Simulation summary

HSE06 with r²SCAN's spin-orbit shift run on ZrS2/HfS2 van der Waals heterostructure finished: theoretical E_g(HfS2) = 2.01 eV, theoretical E_g(ZrS2) = 1.98 eV
r²SCAN+rVV10 with HSE06 band edges run on Fm-3m Ag(110) on Fd-3m Mg2GeO4(110), fit 2 (remark: this method failed a lab check: a barrier's change between two metals on one substrate) finished: n-type SBH = 2.35 eV, p-type SBH = 2.90 eV
r²SCAN+rVV10 run on MoP(10-10) on top of CaSc2O4(100), coincidence cell 4 (remark: this method failed a lab check: work of separation) finished: ideal work of separation (W_sep) = 0.837 J/m^2
r²SCAN+rVV10 run on P63mc PbI2(0001) [4H polytype] on P63/mmc MoTe2(0001) finished: ideal work of separation (W_sep) = 0.205 J/m^2, shortest interfacial contact distance = 3.88 angstrom, dipole potential step across the interface = -0.0349 eV
r²SCAN+rVV10 with HSE06 band edges run on Cmce LaOS(201) on P63/mmc MoTe2(0001), fit 2 finished: hole barrier from LaOS into MoTe2 = 0.351 eV, electron barrier from MoTe2 into LaOS = 1.66 eV
DFT-HSE06 run on GeHf3O8 (I-42m) finished: theoretical E_gap = 6.4 eV
r²SCAN+rVV10 with HSE06 band edges run on MoSe2(0001) with a ThTe(100) overlayer (remark: this method failed a lab check: a barrier's change between two metals on one substrate) finished: n-type SBH = 0.677 eV, p-type SBH = 0.725 eV
r²SCAN+rVV10 with HSE06 band edges run on CaNb2O4(010)/SrCO3(001) heterojunction finished: hole barrier from CaNb2O4 into SrCO3 = 4.27 eV, electron barrier from SrCO3 into CaNb2O4 = -0.0378 eV
r²SCAN+rVV10 with HSE06 band edges run on WO3(001)/MgSc2S4(100) heterojunction finished: hole barrier from WO3 into MgSc2S4 = -2.33 eV, electron barrier from MgSc2S4 into WO3 = -3.27 eV
r²SCAN+rVV10 run on NaMgF3(010) on top of ZnAl2Se4(100) finished: ideal work of separation (W_sep) = 0.177 J/m^2, shortest interfacial contact distance = 2.93 angstrom, dipole potential step across the interface = 0.157 eV
r²SCAN+rVV10 run on C2/m Ni3Sn4(100) on I41/amd HfSiO4(101), fit 2 finished: shortest interfacial contact distance = 1.90 angstrom, dipole potential step across the interface = 0.562 eV
r²SCAN+rVV10 run on cubic GaN(110) on top of BP(110) finished: ideal work of separation (W_sep) = 4.09 J/m^2, shortest interfacial contact distance = 1.58 angstrom, dipole potential step across the interface = -1.39 eV
r²SCAN+rVV10 with HSE06 band edges run on AgGaS2(101) with a Cu(111) overlayer (remark: this method failed a lab check: a barrier's change between two metals on one substrate) finished: n-type SBH = 0.729 eV, p-type SBH = 1.54 eV
DFT-r2SCAN run on W3Ga on top of a-HfO2 (remark: a learned potential made the glass) finished: Φ_m,vac (separated metal slab) = 4.34 eV, unrelaxed W_ad = 1.52 J/m^2
HSE06 + SOC run on interface of InP with In0.875Ga0.125As0.3125P0.6875 grown on InP(001) finished: electron barrier from InP into In0.875Ga0.125As0.3125P0.6875 = -0.141 eV, hole barrier from InP into In0.875Ga0.125As0.3125P0.6875 = -0.179 eV, theoretical E_g(InP) = 1.38 eV, theoretical E_g(In0.875Ga0.125As0.3125P0.6875) = 1.06 eV
r²SCAN+rVV10 run on CuTe(001) on top of BeO2H2(101) (remark: this method failed a lab check: work of separation) finished: ideal work of separation (W_sep) = 0.241 J/m^2
r²SCAN+rVV10 run on Pm-3m TiRu(110) on R-3m RbDyO2(10-14), fit 2 finished: shortest interfacial contact distance = 1.92 angstrom, dipole potential step across the interface = 3.71 eV
r²SCAN+rVV10 run on rhombohedral oxyfluoride-structured YOF(0001)–Ir(111) interface finished: interfacial separation = 2.43 angstrom
r²SCAN+rVV10 run on KPrTe2(10-14) on top of PbS(100) finished: ideal work of separation (W_sep) = 0.474 J/m^2, shortest interfacial contact distance = 3.00 angstrom, dipole potential step across the interface = 0.148 eV
r²SCAN+rVV10 run on P213 CoSi(110) on F-43m AlSb(110) finished: shortest interfacial contact distance = 2.42 angstrom, dipole potential step across the interface = 0.677 eV
r²SCAN+rVV10 run on P63mc CdSe(10-10) on Pnma SrCaSi(001) finished: ideal work of separation (W_sep) = 1.16 J/m^2, shortest interfacial contact distance = 2.50 angstrom, dipole potential step across the interface = 1.88 eV
r²SCAN+rVV10 with HSE06 band edges run on Ru(0001) on HfSiO4(100) (zircon structure) finished: n-type SBH = 2.98 eV
r²SCAN+rVV10 run on Ta(110) on top of VNi3(112) finished: ideal work of separation (W_sep) = 5.32 J/m^2, shortest interfacial contact distance = 2.40 angstrom, Φ(Ta) − Φ(VNi3) = -0.228 eV
r²SCAN+rVV10 run on Zr2Si(101) on top of GaP(110) finished: shortest interfacial contact distance = 2.46 angstrom, dipole potential step across the interface = -1.17 eV
r²SCAN+rVV10 run on KI(100) on top of SiO2(001) [I-42d] finished: ideal work of separation (W_sep) = 1.01 J/m^2, shortest interfacial contact distance = 2.57 angstrom, dipole potential step across the interface = -2.40 eV
r²SCAN+rVV10 run on P42/mnm MgF2(110) on C2/c Y2SiO5(10-1) finished: ideal work of separation (W_sep) = 1.20 J/m^2, shortest interfacial contact distance = 1.97 angstrom, dipole potential step across the interface = 0.284 eV
r²SCAN+rVV10 with HSE06 band edges run on BaSb2O6(11-20)/monoclinic Ga2O3(100) heterojunction finished: hole barrier from BaSb2O6 into Ga2O3 = -0.399 eV, electron barrier from Ga2O3 into BaSb2O6 = 0.299 eV
HSE06 with r²SCAN's spin-orbit shift run on MoSe2/BiTeI van der Waals heterostructure finished: theoretical E_g(BiTeI) = 1.17 eV, theoretical E_g(MoSe2) = 1.79 eV
DFT-r2SCAN run on NiGe/AlP(001) metal-semiconductor junction finished: interfacial energy per unit area (γ_int) = 1.23 J/m^2
r²SCAN+rVV10 run on Mg2GeO4(110) on top of SrS2(112) finished: ideal work of separation (W_sep) = 1.62 J/m^2, shortest interfacial contact distance = 2.45 angstrom, dipole potential step across the interface = 0.533 eV
r²SCAN+rVV10 with HSE06 band edges run on cubic SrZrO3(100)/TeO2(101) heterojunction finished: hole barrier from SrZrO3 into TeO2 = 0.0521 eV, electron barrier from TeO2 into SrZrO3 = 0.776 eV
r²SCAN+rVV10 run on Cr(111) on top of BaCu2Se2(101) (remark: this method failed a lab check: work of separation) finished: ideal work of separation (W_sep) = 2.00 J/m^2